DFT results

With r2SCAN+rVV10, we obtain for C9H14ClNO6 [C2/c] a mean Bader charge (C) of 0.51 e, a mean Bader charge (H) of 0.36 e, a mean Bader charge (O) of -1.25 e, a mean Bader charge (N) of -1.34 e and a mean Bader charge (Cl) of -0.74 e.
With r2SCAN, we obtain for Ca3Ag8Bi [R3m] a states at Fermi level with spin-orbit coupling of 0.42 per eV per atom.
Calculations on SrZrNi₂As₂ [P6₃/mmc, No. 194] with r2SCAN yield a mean Bader charge (Sr) of 1.38 e, a mean Bader charge (Zr) of 1.70 e, a mean Bader charge (Ni) of -0.44 e and a mean Bader charge (As) of -1.10 e.
With r2SCAN, we obtain for Li3NdTb2Se6 [C2/m] a distance to the next valence band of 0.09 eV.
Calculations on Sc₃ZnAl₃Ge₂ [P6̄2m, No. 189] with r2SCAN yield a mean interband ε2 from 800 to 2500 nm of 27.
With r2SCAN, we obtain for LiHg₃ [P6₃/mmc, No. 194] a states at the Fermi level per eV per atom of its element (Hg 5d) of 0.008.
With r2SCAN+rVV10, we obtain for RbKSnSe₂S [P1̄, No. 2] a quadrupole coupling size (S) of 26.8 MHz and a highest NQR line (S) of 13.4 MHz.
Calculations on InGeTaS₅ [P1̄, No. 2] with r2SCAN yield an elastic constant (C11) of 21.4 GPa, an elastic constant (C12) of 6.0 GPa, an elastic constant (C13) of 12.9 GPa, an elastic constant (C22) of 77.6 GPa, an elastic constant (C23) of 9.1 GPa and an elastic constant (C33) of 44.2 GPa.